Calculated properties

| Compound | Symmetry | experimental value | Method | Remark | Formation energy per atom [eV per atom] |
|---|---|---|---|---|---|
| VPdS2 | R-3m | - | SOGGA | - | -0.78 |
| KIF2 | P63/mmc | - | r²SCAN+D3(BJ) | doubtful: it includes the strain energy of another functional's geometry | -2.07 |
| LiFeBr4 | I-4 | - | HSE06 | - | -1.17 |
| BaSeO4 | I41/amd | BaSeO4 (Pnma): formation enthalpy = -280 kcal/mol (298 K) | PBEsol | - | -1.73 |
| TaFeCoSi | F-43m | - | RPA@PBEsol | doubtful: it includes the strain energy of another functional's geometry | -0.33 |
| BaTl2Te4 | P4/nbm | - | PBEsol+D3(BJ) | doubtful: it includes the strain energy of another functional's geometry | -0.46 |
| Ni2In | Fd-3m | - | PET-OMat-S (machine-learned potential) | - | -0.04 |
| WMoTe4 | R3m | - | rVV10 | - | -0.07 |
| LaGaAsF | P4/nmm | - | PET-MAD-S 1.6 (machine-learned potential) | - | -1.91 |
| MgPtAl5 | P4/mmm | - | r²SCAN+rVV10 | - | -0.37 |
| K2MgTe2 | Ibam | - | r2SCAN | - | -1.25 |
| AlSH | P-6m2 | - | HSE06 | doubtful: it includes the strain energy of another functional's geometry | -0.13 |
| Pb2TiHfO6 | P4mm | - | SCAN | doubtful: it includes the strain energy of another functional's geometry | -2.69 |
| AgAu2Cu2 | C2/m | - | PBEsol | - | -0.01 |
| CsGeSeS2 | P1 | - | PBEsol | - | -0.66 |
| In4AsBi3 | R3m | - | r2SCAN | - | -0.12 |
| Rb4PdPtH4 | Cmmm | - | mBEEF | - | -0.33 |
| RuPt | Pmma | - | r²SCAN+rVV10 | - | 0.10 |
| AlNiCu | P4mm | - | SevenNet-0 (machine-learned potential) | - | -0.27 |
| CsRb2Ir3Se6 | Cm | - | optB88-vdW | doubtful: it includes the strain energy of another functional's geometry | -0.63 |
| PtPd3Ge2Si2 | Amm2 | - | BLYP | doubtful: it includes the strain energy of another functional's geometry | -0.21 |
| Cs4GaI5 | I4 | - | MACE-MPA-0 (machine-learned potential) | - | -1.44 |
| BeHg2STe2 | P3m1 | - | PET-OMat-S (machine-learned potential) | - | -0.07 |
| CdLa2PbO6 | R3 | - | MACE-MPA-0 (machine-learned potential) | - | -2.34 |